Q: What does r²SCAN give for interstitial H in a non-crystalline In-Ga-Zn mixed oxide (In:Ga:Zn = 2:2:1 by moles of metal) (simulation cell of 168 atoms, sample ID 3, Fermi level at the conduction band bottom, energies vs. ½H2) (remark: a learned potential made the glass; not checked against measurements)?
A: The formation energy at the most stable site (charge +1) is -1.23 eV and the formation energy at the most stable site (charge -1, counting only the hydride at -1) is 1.06 eV.